Computed values

Q: What does MS-PBEl give for Ta2Pt (space group I4/mcm)?
A: The density of states within about 0.2 eV of the Fermi level is 0.654 states/eV per atom.

Q: What does r2SCAN+D3(BJ)-ATM give for barium stannate (space group Cmcm) (remark: doubtful: it includes the strain energy of another functional's geometry)?
A: The formation energy is -2.37 eV per atom.

Q: What does r²SCAN give for Sc6Sn2SiTe3 (space group C2/m) (at 0.5 GPa)?
A: The lowest optical phonon at the zone centre (negative if imaginary) is 76.02 cm⁻¹.

Task: estimate the HSE06 result for CuNb5 (space group Cmmm) (remark: without LO-TO splitting).
Answer: highest zone-center phonon frequency 225 cm⁻¹

Q: What does HSE06 give for Sr4CdHgAs4 (space group Cm) ((001)-plane biaxial strain: -0.5%)?
A: The volume is 28.9 Å³ per atom.

Task: estimate the r2SCAN+D3(BJ)-ATM result for Li2CdI4 (space group P-42m) (+2.4% biaxial strain in the (001) plane, other dimensions held).
Answer: energy relative to the unstrained cell 3.421 meV/atom and mean in-plane stress, positive in tension 0.593 GPa

Q: What does r²SCAN give for CsTlIn2I4 (space group P2/m) (uniaxial [010] strain of -0.5%)?
A: The longest distance from In to its first shell of neighbours is 3.599 Å and the mean transverse strain is 0.201 %.

Task: estimate the GFN1-xTB (tight binding) result for Ge3C (space group Imm2).
Answer: bulk modulus 98 GPa

Task: estimate the PBEsol result for InHI (space group Immm).
Answer: static dielectric constant 21.0

Task: estimate the r²SCAN result for NaAg3ZrSe4 (space group P-43m).
Answer: static dielectric constant 6.9

Task: estimate the r2SCAN+rVV10 result for SnGe2Sb2Te6 (space group R3m).
Answer: theoretical band gap 0.00 eV

Q: What does r²SCAN give for BeMg3STe3 (space group R3m)?
A: The theoretical smallest direct gap is 2.392 eV.